[optB88-vdW//rev-vdW-DF2] the reaction SiH2Cl2* → SiH2Cl* + Cl* on Si-terminated tetragonal WSi2(112) precovered with 18.5 W per nm², 1.24 nm² cell (remark: the same calculation in rev-vdW-DF2 missed its lab check on clean surfaces' barriers; the surface itself rearranges; an adsorbed state may be short-lived; it may split as it lands; the layer is metastable; only an estimate, as no saddle converged; further bonds break past the saddle): activation energy from the adsorbed reactant = 0.09 eV
[PBEsol on r2SCAN geometries] Ti₂CN in No. 141, Y_Ti center, atomically ordered alloy (remark: not checked against measurements): dissolution energy of Y with elemental bulk Y and Ti as reference states = 2.43 eV
[LAK on r2SCAN geometries] amorphous In-Zn oxide (In:Zn = 1:2), Zn atom (bonded to 4 O; 3.30 Å from the defect) at an O vacancy holding two H (charge +2; as one H on metal and a hydroxyl; the missing O was bonded to 1 In and 3 Zn; nearest metals Zn at 1.9 Å, Zn at 2.0 Å, In at 2.2 Å, Zn at 2.2 Å and Zn at 2.8 Å) (remark: such values missed their lab check; a learned potential made the glass): C_Q (e²qQ/h) of ⁶⁷Zn = 20.9 MHz
[ωB97X-D3(BJ)] gas-phase ligand exchange Ta((CH3)3CN)(N(CH3)2)3 + BCl3 → Ta((CH3)3CN)(N(CH3)2)2Cl + BCl2N(CH3)2: d(Ta-N) for the reacting bond of reactant 1 = 2.00 Å, first-reactant Mayer bond order for the Ta–N bond that undergoes reaction = 1.06, Hirshfeld stockholder charge of the first reactant's tantalum atom = 0.67 e, R_B–Cl (reacting bond in reactant 2) = 1.74 Å, BO_Mayer(B–Cl) of the reacting bond in reactant 2 = 1.33, q_Hirshfeld(B) in reactant 2 = 0.16 e
[PBE0-D3(BJ)//ωB97X-D3(BJ)] gas-phase adduct of YCl₃ with SiH₃N(CH₃)₂ preceding ligand exchange to Y(N(CH₃)₂)Cl₂ and SiH₃Cl, spin-zero state (remark: not checked against measurements): enthalpy at 298 K with respect to the infinitely separated reactants = -139.6 kJ/mol
[r2SCAN ΔSCF on r2SCAN+rVV10 geometries] (2×2)-O/Ru(0001) (0.25 ML, hcp hollow), C atom (bonded to O and Cr, and to 3 Ru of the surface; one of 3 alike) of intact adsorbed Cr(CO)6, at a coverage of 0.99/nm² (remark: its lab check passed, but had no case like this; at best metastable, as a reacted form is lower): binding energy of the C 1s photoemission line (zero at the Fermi level, calibrated using one measured line) = 285.37 eV
[HSE06 ΔSCF on r2SCAN+rVV10 geometries] AlN(0001) with 75% F coverage relative to the top-layer Al sites, surface Al atom (bonded to 3 N, and to C of the adsorbate; 1.7 Å below the adsorbate-free surface's top heavy atom; Al-N 1.88 Å, Al-adsorbate C 2.13 Å) beside intact adsorbed GaMe3, at a coverage of 1.00/nm² (remark: its lab check passed, but had no case like this; the slab has an unscreened polarization field; the slab's own field lowers the top's lines by roughly 0.55 eV against the substrate's; its calibration, in a metal, may not carry over; at best metastable, as a reacted form is lower; a bond of the surface opens): Al 2p3/2 BE (vs. E_vac of the adsorbate-free surface, one-point calibration to experiment) = 80.43 eV
[DFT-HSE06] diamond (C), Al_C–N_C pair, charge +1, spin 1/2, about Cs symmetry, nucleus: C with 3 C at 1.49 to 1.51 Å and 1 Al at 1.79 Å, with the most spin, mean of 2 alike (remark: probably depends on the cell's size): ¹³C hyperfine tensor eigenvalue with the smallest absolute value = 0.53 MHz, middle principal component of the carbon-13 HFC tensor (ordered by magnitude) = 0.58 MHz, ¹³C hyperfine principal value Azz (largest in magnitude) = 63.9 MHz, core-polarization correction to the ¹³C Fermi-contact hyperfine coupling = -24.4 MHz
[PBEsol on r2SCAN geometries] HfC in No. 225, Mnᵢ center (remark: not checked against measurements): dissolution energy of Mn, referenced to bulk Mn = 6.58 eV
[HSE06-D3(BJ)//r2SCAN+rVV10] otherwise H-covered Si(001)-2×1, reaction CH3* + H* → CH4(g) (recombinative desorption) at facing atoms of two dimer rows (Si-CH3 and Si-H), 2.36 nm² cell (remark: its k-points omit Γ, so the gap may be too wide): calculated energy gap of the unreacted thin slab including surface states = 2.40 eV, E_HOMO − E_vac of the slab before the reaction step = -5.55 eV, vacuum-aligned lowest empty level of the slab before the surface reaction = -3.14 eV, calculated thin-slab Eg at the TS including surface states = 1.42 eV, calculated thin-slab band gap with surface states for the product surface after any gaseous product has desorbed = 1.56 eV, vacuum-referenced highest occupied level of the reacted slab once any volatile product has desorbed = -5.32 eV
[transition-state theory with Eckart tunneling on PBE0-D3(BJ)//ωB97X-D3(BJ)] gas-phase proton-transfer reaction TiF₄ + CH₃SH → Ti(CH₃S)F₃ + HF (remark: the same calculation in ωB97M-V missed its lab check on rates): log10 k_HPL at 100 °C (k in cm³/molecule/s) = -22.9, log10 k_HPL at 200 °C (k in cm³/molecule/s) = -20.9, log10 k_HPL at 300 °C (k in cm³/molecule/s) = -19.6, log10 k_HPL at 400 °C (k in cm³/molecule/s) = -18.7
[ωB97X-D3(BJ)] reactant complex for gas-phase abstraction from AlH(CH₃)₂ by atomic bromine to give AlH(CH₂)(CH₃) and HBr, S = 1/2: C-H bond length (bond that breaks during the reaction) = 1.09 Å, carbon-hydrogen bond order from Mayer analysis for the bond that the reaction breaks = 0.95, r_Br–H (bond formed during the reaction) = 3.42 Å, MBO(Br–H) for the bond formed during the reaction = 0.00
[rev-vdW-DF2] SiH3SiH2 adsorbed on Ni-terminated δ-Ni2Si(100) (axes b < a < c) precovered with 2.9 CH2CHCH2 per nm², 1.05 nm² cell (remark: this method missed its lab check on clean surfaces; the layer rearranges into a higher form than its reference, and a lower one may exist; an adsorbate has partly split; a bond is so stretched that an adsorbate may be little more than its pieces): adsorption energy difference from the bare surface (positive if weaker) = 1.11 eV
[harmonic transition-state theory on optB88-vdW//rev-vdW-DF2] reaction RhCl₃* → RhCl₂* + Cl* on Si-terminated MnP-type RhSi(011) (axes b < a < c) precovered with 20.2 Rh per nm², 1.58 nm² surface supercell (remark: the same calculation in rev-vdW-DF2 missed its lab check on clean surfaces' barriers; an adsorbed state may be short-lived; it may split as it lands; the saddle is mainly another motion than the bond's breaking; may be too fast, as any rise to the separated fragments isn't counted): log10 of the forward rate constant in s⁻¹ at 200 °C = 10.6, log10 of the forward rate constant in s⁻¹ at 300 °C = 11.0, log10 of the forward rate constant in s⁻¹ at 400 °C = 11.2
[rev-vdW-DF2] bare InP(110), band of the antisymmetric Mo-O stretch of O bonded to In and Mo (one mode per cell) at the reacting site after the step MoO2Cl2 → MoO2Cl* + Cl*, 1.5 nm² cell (remark: the product may have lower forms): bond length averaged over the stretching bonds = 1.734 Å
[LAK on r2SCAN geometries] amorphous Ga-Zn-O with Ga:Zn = 1:1, O atom (bonded to 2 Ga and 1 Zn; 2.85 Å from the defect) at an O vacancy holding one H (charge -1; as H on metal; the missing O was bonded to 2 Ga and 1 Zn; nearest metals Zn at 1.7 Å, Ga at 1.7 Å, Ga at 2.1 Å, Zn at 3.4 Å and Ga at 3.5 Å) (remark: such values missed their lab check; a learned potential made the glass; metals trap two of the electrons): ¹⁷O quadrupole coupling constant (C_Q) = 4.91 MHz
[r2SCAN + T-matrix and Boltzmann transport] monoclinic ZrO₂, H_O center, threefold-coordinated O site, -1 charge state, free-carrier scattering neglected, defect concentration 1×10²⁰ cm⁻³ (remark: this method missed its lab check on dopants that give free carriers; the defect's scattering is probably a little low; the change in the bonds probably reaches beyond the atoms calculated; the host's anharmonic force constants fit less well than usual; sensitive to a small gap between the defect's levels): average phonon-defect scattering rate at 1.5 THz = 2.5 ns⁻¹, average phonon-defect scattering rate at 2 THz = 8.7 ns⁻¹, average phonon-defect scattering rate at 3 THz = 67 ns⁻¹, average phonon-defect scattering rate at 4 THz = 100 ns⁻¹, average phonon-defect scattering rate at 6 THz = 100 ns⁻¹, average phonon-defect scattering rate at 8 THz = 110 ns⁻¹
[LAK on r2SCAN geometries] amorphous Ga-Zn-O with Ga:Zn = 1:5, O atom (bonded to 1 Ga and 2 Zn; 3.77 Å from the defect) at interstitial H (charge +1; as a hydroxyl; nearest metals Ga at 2.4 Å, Zn at 2.4 Å, Zn at 2.5 Å, Ga at 2.6 Å and Zn at 2.7 Å) (remark: such values missed their lab check; a learned potential made the glass): ¹⁷O quadrupole coupling constant (C_Q) = 3.91 MHz
[PBEsol on HSE06 geometries] HfZrO₄ in No. 7, C_O–Mg_Hf pair, polar orthorhombic phase, Hf and Zr in alternate (001) planes, charge +1, spin 1/2, on the O site with 2 Hf and 1 Zr at a mean 2.11 Å, about C1 symmetry, nucleus: O with 2 Zr at 2.10 to 2.30 Å and 2 Hf at 2.13 to 2.20 Å, 2.61 Å from the atom with the most spin (remark: this charge is never the stable one): ¹⁷O isotropic hyperfine coupling constant = -9.87 MHz, ¹⁷O anisotropic HFCC A_aniso (A∥ = A_iso + 2A_aniso) = -3.52 MHz, ¹⁷O CQ = -1.16 MHz, Voronoi spin population of the atom = 0.028 electrons
[rev-vdW-DF2//r2SCAN+rVV10] fluorinated bixbyite Y2O3(111), with 3.1 F per nm², reaction Y* + 3 F* + Ga(NMe2)3(g) → Y vacancy + YF2(NMe2)(g) + GaF(NMe2)2(g) at a top Y atom (originally bonded to 3 O and 3 F), 1.94 nm² cell (remark: r2SCAN+rVV10 missed its lab check on which materials etch): overall reaction energy, normalized per atom removed = 8.51 eV
[HISS] rutile (TiO₂), Mg_Ti center, total magnetic moment 1 μB for q = -1 and 0 μB for q = -2 (remark: one charge is never the lowest (negative U); depends on the cell's size; the host also self-traps holes; from an extrapolated curve; such barriers missed their lab check, and real ones can be far lower): classical hole-capture energy barrier from the crossing of the configuration-coordinate curves, initial charge -2 = 0.11 eV, Eb (Marcus), hole capture, q = -2 = 0.10 eV
[HSE06+D3(BJ)] vacancy on a Mo site near the interface of amorphous SiO₂ on monolayer MoS₂, 3.1 Å into the 2D MoS₂ monolayer from interface 1, 6 S nearest neighbours (remark: one site in one model; includes a wider rearrangement of the stack; the carrier is trapped on other atoms nearby; a broken-symmetry spin state; this method missed its lab check): U_eff = E(q+1) + E(q−1) − 2E(q) at q = 0 = 0.97 eV, U_eff = E(q+1) + E(q−1) − 2E(q) at q = -1 = 0.27 eV
[RPBE//rev-vdW-DF2] atomic I adsorbed on Co/Si-terminated CoSi2(110) (remark: the same calculation in rev-vdW-DF2 missed its lab check): adsorption energy E_ads (negative = bound) = -2.05 eV, energy of formation from HI(g) and H₂(g) = -1.01 eV
[harmonic transition-state theory on optB88-vdW//rev-vdW-DF2] reaction TiCp2(NH)* → TiCp2* + NH* on N/Ti-terminated TiN(100) (remark: the same calculation in rev-vdW-DF2 missed its lab check on barriers): log10 of the forward rate constant in s⁻¹ at 200 °C = -11.7, log10 of the forward rate constant in s⁻¹ at 300 °C = -7.3, log10 of the forward rate constant in s⁻¹ at 400 °C = -4.1, common logarithm of the rate constant of the back reaction in s⁻¹ per site, at 300 °C and unit coverages = 10.9
[transition-state theory on PBEsol] Ti monomer on W(211) (remark: the same calculation in r2SCAN+rVV10 missed its lab check on barriers; the prefactor is assumed, and may be tenfold off): rate per path of the adatom exchange mechanism with a surface-layer atom at 25 °C = 8.9e-24 s⁻¹, rate per path of the adatom exchange mechanism with a surface-layer atom at 100 °C = 1.3e-16 s⁻¹, rate per path of the adatom exchange mechanism with a surface-layer atom at 250 °C = 1.9e-08 s⁻¹, rate per path of the adatom exchange mechanism with a surface-layer atom at 400 °C = 0.00062 s⁻¹
[DFT-r2SCAN] amorphous In-Zn-O with In:Zn = 2:1, 10 O atoms (those within 4 Å of the defect) at interstitial H (charge -1; as H on metal; nearest metals In at 2.0 Å, In at 2.1 Å, In at 2.8 Å, In at 3.0 Å and Zn at 3.0 Å) (remark: not checked against measurements; a learned potential made the glass; usually not the lowest form at this charge; includes a lasting rearrangement of the glass; without the cell's charged background, about 0.2 eV higher per unit of positive charge): initial-state ⟨EB(defect) − EB(no defect)⟩ for the O 1s level of the same atoms = 0.02 eV
[ωB97M-V//ωB97X-D3(BJ)] SiH₂ClCH₃ + AlH₃ → SiH₃Cl + AlH₂(CH₃) (gas-phase ligand exchange) (remark: not checked against measurements): reaction enthalpy ΔHr (298 K) = 8.0 kJ/mol, reaction free energy ΔG at 100 °C and 1 bar = 2.3 kJ/mol, reaction free energy ΔG at 200 °C and 1 bar = 1.1 kJ/mol, reaction free energy ΔG at 300 °C and 1 bar = 0.0 kJ/mol, reaction free energy ΔG at 400 °C and 1 bar = -1.0 kJ/mol
[DFT-r2SCAN] α-GaN, Mn_Ga–Sn_Ga pair, total magnetic moment 3 μB for q = +2 and 4 μB for q = +1 (remark: the pair isn't bound at some charges; such values missed their lab check): 0 K emission peak width (FWHM) for capture of a CBM electron by the +2 charge state = 0.44 eV
[r2SCAN+rVV10] a-InGaZnO₄ terminated by OH at an areal density of 6.9 nm⁻², band of the antisymmetric deformation of CH3 bonded to Al (2 modes per cell) at the reacting site after the step O-H* + O-AlMe2* → (O)2AlMe* + CH4 (earlier: AlMe3 monomer binds at O-H and loses Me as CH4), 1.2 nm² supercell (remark: such values missed their lab check in r2SCAN+rVV10; one small patch, and a learned potential made the glass; noisy force constants; the product may have lower forms): intensity-weighted band center in the harmonic approximation = 1436 cm⁻¹, harmonic frequency of the deuterated isotopologue (D replacing H) = 1037 cm⁻¹
[ωB97M-V/SMD//B3LYP-D4] aqueous oxidation of the Si-Si bond of SiF3-SiH2CH3 (a cluster model of carbon-doped silicon) by HO2⁻, stepwise oxidation mechanism, 3 additional explicit waters, etchant concentration 1 mol/L (remark: this method missed its lab check; the change with temperature is unreliable; another path, with a much lower barrier, may be taken instead): largest free energy barrier at 80 °C measured from the reactants or any preceding minimum = 36.2 kJ/mol, log10 of the per-bond transition state theory rate in s⁻¹ at 80 °C in 1 M etchant = 7.5
[optB88-vdW//rev-vdW-DF2] acac adsorbed on Al-terminated RuAl(100) precovered with 7.4 Al per nm², 1.61 nm² cell, acac: acetylacetonate (remark: the same calculation in rev-vdW-DF2 missed its lab check on clean surfaces; the clean surface's cell may differ in width): adsorption energy difference from the bare surface (positive if weaker) = -0.39 eV
[ωB97M-V/SMD//B3LYP-D4] Si–Si cleavage step in silicon wet etching by aqueous HF with H₃O⁺ (cluster model Si(SiH₃)₃-SiH₃), 3 further explicit waters, etchant at 1 mol/L, its parts already together, an alternative to the lowest path found, dissociative path (remark: this method missed its lab check): largest free energy barrier at 25 °C measured from the reactants or any preceding minimum = 191.9 kJ/mol